Calculated properties

* HfZrRu2As2 (space group P-4m2): WC density of states within about 0.2 eV of the Fermi level 1.192 states/eV per atom
* Nb3Ir2NiZnAl2 (space group Amm2): hybrid DFT (HSE06) density of states within about 0.2 eV of the Fermi level 0.278 states/eV per atom
* Ti3Mg2 (space group R-3m): LDA+SOC density of states within about 0.2 eV of the Fermi level 1.563 states/eV per atom, largest spin moment on one atom 0.639 μB, largest orbital moment on one atom, in size 0.013 μB
* ZrNiGeSi (space group Pmn2_1): hybrid DFT (HSE06) density of states within about 0.2 eV of the Fermi level 0.193 states/eV per atom
* CuGeSbTe (space group R3m), strained +3.6% in shear between [0001] and [11-20]: DFT-PBEsol density of states within about 0.2 eV of the Fermi level 0.208 states/eV per atom, mean Fermi velocity 5.141 10⁵ m/s, energy relative to the unstrained cell 2.336 meV/atom, shear stress 0.776 GPa
* Sc3VN4 (space group Cmmm): DFT-PBEsol density of states within about 0.2 eV of the Fermi level 0.404 states/eV per atom, spin polarisation near the Fermi level 27.86 %
* In2N (space group R-3m): HSE06+D3(BJ) density of states within about 0.2 eV of the Fermi level 0.212 states/eV per atom
* Ag3Te2 (space group P4mm): hybrid DFT (HSE06) density of states within about 0.2 eV of the Fermi level 0.402 states/eV per atom
* NbNiSn (space group F-43m), at 4.5 GPa: HSE12s density of states within about 0.2 eV of the Fermi level 0.700 states/eV per atom, mean Fermi velocity 3.696 10⁵ m/s
* SnSiGe2 (space group P3m1), at 1.5 GPa: r2SCAN+SOC density of states within about 0.2 eV of the Fermi level 0.051 states/eV per atom
* In2AgSn2 (space group P-3m1): DFT (LDA) density of states within about 0.2 eV of the Fermi level 0.400 states/eV per atom
* Ca2HfTaSb4 (space group P2/m): HSEsol density of states within about 0.2 eV of the Fermi level 0.367 states/eV per atom, shear modulus (Hill average) 37.93 GPa, Young's modulus (Hill average) 95.90 GPa, Poisson's ratio (Hill average) 0.264, longitudinal speed of sound in a polycrystal 4.004 km/s, transverse speed of sound in a polycrystal 2.267 km/s
* Zr3W2 (space group I4/mmm), using the Ta3W2 cell parameters: revTPSS density of states within about 0.2 eV of the Fermi level 1.417 states/eV per atom
* Mo2SnP (space group Pmn2_1), using the Mo2AsP cell parameters: hybrid DFT (HSE06) density of states within about 0.2 eV of the Fermi level 0.424 states/eV per atom
* ZnPSe (space group Pmn2_1): DFT-PBEsol density of states within about 0.2 eV of the Fermi level 0.356 states/eV per atom, shear modulus (Hill average) 26.81 GPa, Young's modulus (Hill average) 71.11 GPa, Drude plasma energy (mean over directions) 4.886 eV, resistivity times mean free path, ρλ (mean over directions) 15.09 10⁻¹⁶ Ω m², Poisson's ratio (Hill average) 0.326
* SrRuNiO6 (space group P312): LDA+U density of states within about 0.2 eV of the Fermi level 0.521 states/eV per atom, spin polarisation near the Fermi level 61.26 %, largest spin moment on one atom 1.043 μB
* MoPtNi2 (space group Pmm2): WC density of states within about 0.2 eV of the Fermi level 0.843 states/eV per atom, mean Fermi velocity 3.505 10⁵ m/s
* h-GaTe, ε_[1-100] = -1.2%, uniaxial: rVV10 density of states within about 0.2 eV of the Fermi level 0.024 states/eV per atom, energy relative to the unstrained cell 0.836 meV/atom, uniaxial stress, positive in tension -0.719 GPa
* Na2AuF (space group R-3m): DFT (r2SCAN) density of states within about 0.2 eV of the Fermi level 0.172 states/eV per atom, mean Fermi velocity 9.381 10⁵ m/s
* BaAgSn3 (space group I4mm): r2SCAN+rVV10 density of states within about 0.2 eV of the Fermi level 0.238 states/eV per atom
* Zn2CoSn (space group P63/mmc): BLYP density of states within about 0.2 eV of the Fermi level 0.345 states/eV per atom
* MgTaIr2 (space group I4/mmm): rev-vdW-DF2 density of states within about 0.2 eV of the Fermi level 0.250 states/eV per atom, mean Fermi velocity 7.331 10⁵ m/s
* MgZr3N (space group Pmmm): WC density of states within about 0.2 eV of the Fermi level 0.582 states/eV per atom
* CoNiAgIr (space group Pmm2), ε_[010] = -0.5%, uniaxial: DFT (r2SCAN) density of states within about 0.2 eV of the Fermi level 0.897 states/eV per atom, mean Fermi velocity 2.677 10⁵ m/s, spin polarisation near the Fermi level -53.93 %, largest spin moment on one atom 2.150 μB, energy relative to the unstrained cell 0.213 meV/atom, uniaxial stress, positive in tension -1.256 GPa